Simulation summary

InCr4NiSe8 (F-43m), neutral In interstitial, 28-atom cell by GGA-PBEsol (remark: doubtful) -> largest shift of a host atom 1.915 Å
Pd2In3Pb (Fmm2) by r2SCAN meta-GGA -> density 9.993 g/cm³, mean distance to the nearest neighbour 2.837 Å, lattice constant a 5.786 Å, lattice constant b 9.445 Å, lattice constant c 9.299 Å, mean distance from In to its 15 nearest neighbours 3.310 Å
Ca2Pb4TeSe3S2 (Pmm2) by r2SCAN meta-GGA -> hole mass (harmonic mean over directions) 0.155 m_e, median energy of the optical transitions 3.610 eV, energy of mixing from Ca2Pb4Te3Se3 and Ca2Pb4Se3S3 in the Pmmm structure 0.833 meV/atom
Hf2Ta3V2C7 (R3m) by PET-OMat-S (machine-learned potential) -> elastic constant C44 208.6 GPa, Poisson's ratio (Hill average) 0.223
LaPd7As2 (I4/mmm) by HISS -> density of states within about 0.2 eV of the Fermi level 0.330 states/eV per atom
ScBi2SbTe6 (Pm), nanosheet, layer number N = 1 by DFT-LDA (remark: doubtful) -> mean electron mass 0.17 m_e
HfGe6C7 (Imm2) by GGA-PBEsol -> hole mass (harmonic mean over directions) 0.537 m_e
Sc2InSe (11-20) (P6_3/mmc), 5.4-Å-thick slab by r2SCAN meta-GGA -> mean distance to the nearest neighbour 2.714 Å, distance between the film's outermost nuclei 4.277 Å, shortest distance between two atoms 2.557 Å